DFT results

## TaMnSi2 (Immm)
r²SCAN results
shear modulus: 130 GPa
Young's modulus: 320 GPa
Poisson ratio: 0.23
density: 9.13 g/cm³
hydrostatic bulk modulus: 195 GPa
universal anisotropy index: 0.07

## orthorhombic BaGd2ZnO5 (Pnma)
r²SCAN results
shear modulus: 61.5 GPa
Young's modulus: 160 GPa
Poisson ratio: 0.30
density: 7.71 g/cm³
hydrostatic bulk modulus: 133 GPa
universal anisotropy index: 0.70